Within r2SCAN+D3(BJ), W2MoSe6 (space group P-6m2) (at 1.5 GPa) is found to have a volumetric strain of -3.190 %.